Computed values

adsorbate-free monoclinic WO3(001) surface, ordered monolayer of C6H6O (R-OH → RO* + H*, R = phenyl, H* on a surface anion), 3.69 molecules per square nanometre, with 2 in the computational cell | rev-vdW-DF2 (remark: this kind of calculation missed its lab check; such tilts were far too large; protons moved, so the layer isn't quite the equation's product) | average tail tilt angle from the surface normal: 38 degrees
uncoated rutile-phase TiO2(110), ordered monolayer of the phosphonic acid C18H39O3P (R-PO(OH)2 → RPO3H* + H*, R = octadecyl, H* on a surface anion), 3.49 molecules per square nanometre, with 2 in the computational cell | rev-vdW-DF2 (remark: this kind of calculation missed its lab check; sensitive to the slab's thickness; such tilts were far too large; protons moved, so the layer isn't quite the equation's product) | average tail tilt angle from the surface normal: 52 degrees